{"formula": "tungsten mononitride", "sg": "P6₃/mmc, no. 194", "xc": "PET-OMAD-S (machine-learned potential)", "lowest optical phonon frequency at Γ (imaginary shown as negative) [cm-1]": 81.15}
{"formula": "VTaC₂", "sg": "P6̄m2, no. 187", "xc": "SevenNet-l3i5 (machine-learned potential)", "lowest optical phonon frequency at Γ (imaginary shown as negative) [cm-1]": 158.2}
{"formula": "BeZnS₂", "sg": "P3m1, no. 156", "case": "+3% biaxial strain in the (0001) plane, other dimensions held", "xc": "PBE", "lowest optical phonon frequency at Γ (imaginary shown as negative) [cm-1]": 113.7, "one-third of the trace of the high-frequency dielectric tensor": 5.478}
{"formula": "cubic Na3SbSe4", "sg": "I-43m", "xc": "PBEsol", "lowest optical phonon frequency at Γ (imaginary shown as negative) [cm-1]": 60.51}
{"formula": "Ge₁₁Si", "sg": "Cm, no. 8", "xc": "GFN1-xTB (tight binding)", "lowest optical phonon frequency at Γ (imaginary shown as negative) [cm-1]": 48.23}
{"formula": "CoAgSi2", "sg": "Pmn21", "xc": "MACE-MPA-0 (machine-learned potential)", "lowest optical phonon frequency at Γ (imaginary shown as negative) [cm-1]": 55.23}
{"formula": "MgZnPI", "case": "free-standing 2D crystal, +1% uniaxial strain in its plane, at right angles to a shortest lattice vector", "xc": "LDA", "lowest optical phonon frequency at Γ (imaginary shown as negative) [cm-1]": 28.07}
{"formula": "RbLiNb₂Se₆", "sg": "R32, no. 155", "xc": "PET-MAD-S 1.6 (machine-learned potential)", "lowest optical phonon frequency at Γ (imaginary shown as negative) [cm-1]": -110.5}
{"formula": "Pt₂BeGa", "sg": "Fm3̄m, no. 225", "xc": "PBEsol", "lowest optical phonon frequency at Γ (imaginary shown as negative) [cm-1]": 99.50}
{"formula": "copper(I) sulfide", "sg": "P4₃2₁2, no. 96", "case": "+1% uniaxial strain along [110]", "xc": "PET-OMat-S (machine-learned potential)", "lowest optical phonon frequency at Γ (imaginary shown as negative) [cm-1]": 49.30}
{"formula": "Zn₃O₂Te", "sg": "Imm2, no. 44", "xc": "MACE-MPA-0 (machine-learned potential)", "lowest optical phonon frequency at Γ (imaginary shown as negative) [cm-1]": 74.49}
{"formula": "BaSrCdAs2", "sg": "P3m1", "xc": "PBE", "lowest optical phonon frequency at Γ (imaginary shown as negative) [cm-1]": 48.03}
{"formula": "WO3", "sg": "Pm-3m", "case": "+1% biaxial strain in the (001) plane", "xc": "PBEsol", "remark": "doubtful", "lowest optical phonon frequency at Γ (imaginary shown as negative) [cm-1]": -341.1}
{"formula": "copper indium telluride", "sg": "R3̄m, no. 166", "xc": "PET-MAD-S 1.6 (machine-learned potential)", "lowest optical phonon frequency at Γ (imaginary shown as negative) [cm-1]": 40.00}
{"formula": "titanium orthosilicate", "sg": "Cmmm, no. 65", "xc": "WC", "lowest optical phonon frequency at Γ (imaginary shown as negative) [cm-1]": 118.2}
{"formula": "YRu₂Si₂", "sg": "I4/mmm, no. 139", "case": "at 12 GPa", "xc": "r2SCAN", "lowest optical phonon frequency at Γ (imaginary shown as negative) [cm-1]": 161.1}
{"formula": "2H-copper gallium oxide", "xc": "PBE", "lowest optical phonon frequency at Γ (imaginary shown as negative) [cm-1]": 52.63, "one-third of the trace of the high-frequency dielectric tensor": 5.899, "direction-averaged n(0)": 2.429}
{"formula": "Ge₂Si", "sg": "I4̄m2, no. 119", "case": "+2% biaxial strain in the (110) plane", "xc": "rev-vdW-DF2", "lowest optical phonon frequency at Γ (imaginary shown as negative) [cm-1]": 78.97}
{"formula": "YAlN2", "sg": "R-3m", "xc": "LDA", "lowest optical phonon frequency at Γ (imaginary shown as negative) [cm-1]": 170.4}
{"formula": "ScHfCu₂", "sg": "P4/mmm, no. 123", "case": "+1% uniaxial strain along [100]", "xc": "PBEsol", "lowest optical phonon frequency at Γ (imaginary shown as negative) [cm-1]": 108.0}
{"formula": "Cd₂HgS₂Se", "sg": "P3m1, no. 156", "case": "+1.6% biaxial strain in the (0001) plane", "xc": "r2SCAN", "lowest optical phonon frequency at Γ (imaginary shown as negative) [cm-1]": 23.71}
{"formula": "HfSnO₄", "sg": "Cmmm, no. 65", "case": "+1.6% biaxial strain in the (100) plane", "xc": "PBE", "lowest optical phonon frequency at Γ (imaginary shown as negative) [cm-1]": 115.9, "one-third of the trace of the high-frequency dielectric tensor": 4.622}
{"formula": "CdZnS₂", "sg": "P6₃mc, no. 186", "case": "+1% biaxial strain in the (10-10) plane", "xc": "PBEsol", "lowest optical phonon frequency at Γ (imaginary shown as negative) [cm-1]": 33.29}
{"formula": "La₂FeAlO₆", "sg": "P4/mmm, no. 123", "xc": "MACE-MPA-0 (machine-learned potential)", "lowest optical phonon frequency at Γ (imaginary shown as negative) [cm-1]": 47.79}
{"formula": "wurtzite AlSb", "sg": "P63mc", "case": "+2.4% biaxial strain in the (0001) plane", "xc": "PBE", "lowest optical phonon frequency at Γ (imaginary shown as negative) [cm-1]": 49.80}
{"formula": "cubic cadmium sulfide", "sg": "F4̄3m, no. 216", "case": "+0.75% uniaxial strain along [111]", "xc": "revPBE+D3", "lowest optical phonon frequency at Γ (imaginary shown as negative) [cm-1]": 246.6}
{"formula": "trigonal selenium", "case": "-3.6% biaxial strain in the (0001) plane", "xc": "LDA", "lowest optical phonon frequency at Γ (imaginary shown as negative) [cm-1]": 133.7}
{"formula": "WMoN₂", "sg": "P3m1, no. 156", "case": "+0.75% uniaxial strain along [0001]", "xc": "MACE-MPA-0 (machine-learned potential)", "lowest optical phonon frequency at Γ (imaginary shown as negative) [cm-1]": 83.18}
{"formula": "WMoSe₄", "sg": "P6̄m2, no. 187", "case": "+4.5% biaxial strain in the (0001) plane, other dimensions held", "xc": "GFN1-xTB (tight binding)", "lowest optical phonon frequency at Γ (imaginary shown as negative) [cm-1]": 13.61}
{"formula": "Ti₄VC₅", "sg": "R3̄m, no. 166", "xc": "GFN1-xTB (tight binding)", "lowest optical phonon frequency at Γ (imaginary shown as negative) [cm-1]": 121.3}
{"formula": "Ba₂NbSnO₆", "sg": "P4/mmm, no. 123", "xc": "MACE-MPA-0 (machine-learned potential)", "lowest optical phonon frequency at Γ (imaginary shown as negative) [cm-1]": 72.44}
{"formula": "GeS2", "sg": "Pa-3", "xc": "PET-MAD-S 1.6 (machine-learned potential)", "lowest optical phonon frequency at Γ (imaginary shown as negative) [cm-1]": 33.10}